Simulation summary

orthorhombic MgCuP (space group Pnma) by PBE => arithmetic mean of the Voigt and Reuss shear moduli 47.95 GPa, VRH Young's modulus 123.0 GPa, Voigt-Reuss-Hill Poisson ratio ν$_{VRH}$ 0.282, longitudinal sound speed in the polycrystalline material 6.000 km s⁻¹, transverse sound velocity v$_t$ of the polycrystalline aggregate 3.305 km s⁻¹, θ$_D$^el 444.9 K